{"formula": "amorphous InGaZnO₄ with a low mass density of 5.24 g cm⁻³", "case": "O atom (bonded to 2 In and 1 Ga at 1.83 to 2.14 Å), non-defective cell, melt-quench realization 4", "xc": "HSE06 on r2SCAN geometries", "remark": "such values missed their lab check; a learned potential made the glass", "quadrupole coupling C_Q of ¹⁷O [MHz]": 5.52}